Calculated properties

We ran r2SCAN+rVV10 on a film of Au (100) on InSe (0001) (P-6m2) and found that its shortest distance across is 2.77 Å and its interface dipole is 0.611 eV.

When a film of Co2FeAl (110) on BeS (110) is calculated with r2SCAN+rVV10, the shortest distance across is 2.25 Å and the interface dipole is 0.281 eV.

When Fm-3m TiN(100) on I4/mmm BaO2(001) is calculated with r2SCAN+rVV10, the shortest distance across is 1.70 Å and the interface dipole is -0.0404 eV.

When a film of Ta2GaC (0001) on ZnSnF6 (01-12) is calculated with r2SCAN+rVV10, the shortest distance across is 1.92 Å and the interface dipole is -0.623 eV.

We ran r2SCAN+rVV10 on a film of Pt (111) on rhombohedral Ga2O3 (0001) and found that its shortest distance across is 2.48 Å and its interface dipole is 0.557 eV.

We ran r2SCAN+rVV10 on a film of FeCo (110) on trigonal Si3N4 (10-10) and found that its shortest distance across is 1.95 Å and its interface dipole is 0.322 eV.

When a film of TiN (100) on CsF (100), lattice match 2 is calculated with r2SCAN+rVV10, the shortest distance across is 2.13 Å and the interface dipole is 2.74 eV.

When a film of Ru (0001) on tetragonal BaTiO3 (110) is calculated with r2SCAN+rVV10, the shortest distance across is 2.00 Å and the interface dipole is 1.46 eV.

We ran r2SCAN+rVV10 on a film of Ti (10-10) on RuSb2 (010) and found that its shortest distance across is 2.54 Å and its interface dipole is -0.668 eV.

When Fm-3m LaS(100) on Fm-3m SrS(100) is calculated with r2SCAN+rVV10, the shortest distance across is 2.96 Å and the interface dipole is -0.00634 eV.

We ran r2SCAN+rVV10 on P-3m1 Ag2F(10-10) on I4/mmm Nd2O2Te(103) and found that its shortest distance across is 2.26 Å and its interface dipole is 0.637 eV.

When a film of Ca (100) on WO3 (001) is calculated with r2SCAN+rVV10, the shortest distance across is 2.24 Å and the interface dipole is -3.12 eV.

When a film of Pt (111) on ZnWO4 (010) is calculated with r2SCAN+rVV10, the shortest distance across is 2.20 Å and the interface dipole is 0.804 eV.

When a film of cubic TaN (100) on Li2O (111) is calculated with r2SCAN+rVV10, the shortest distance across is 1.95 Å and the interface dipole is 1.82 eV.

When a film of Pd (111) on AlN (11-20) is calculated with r2SCAN+rVV10, the shortest distance across is 2.10 Å and the interface dipole is 0.701 eV.

When a film of Au (111) on Ga7Te10 (01-12) is calculated with r2SCAN+rVV10, the shortest distance across is 2.47 Å and the interface dipole is 0.354 eV.

When a film of Sb (0001) on CaI2 (0001) is calculated with r2SCAN+rVV10, the shortest distance across is 4.20 Å and the interface dipole is 0.284 eV.

When a film of cubic C (110) on Sc2O3 (110) is calculated with r2SCAN+rVV10, the shortest distance across is 1.44 Å.

When a film of PrMg (100) on BaO (100) is calculated with r2SCAN+rVV10, the shortest distance across is 2.36 Å and the interface dipole is 1.71 eV.

We ran r2SCAN+rVV10 on a film of Au (111) on RbI (100) and found that its shortest distance across is 3.21 Å and its interface dipole is 1.39 eV.

We ran r2SCAN+rVV10 on Fm-3m Ca(100) on Fm-3m SrO(100) and found that its shortest distance across is 2.43 Å and its interface dipole is 2.82 eV.

We ran r2SCAN+rVV10 on P-3m1 Co2AlSi2(0001) on P63mc AlN(10-10) and found that its shortest distance across is 1.79 Å and its interface dipole is 1.30 eV.

When P21/m ZrTe3(001) on F-43m GaSb(100) is calculated with r2SCAN+rVV10, the shortest distance across is 2.73 Å and the interface dipole is 0.240 eV.

We ran r2SCAN+rVV10 on a film of Mo (110) on AlN (11-20) and found that its shortest distance across is 2.10 Å and its interface dipole is 0.863 eV.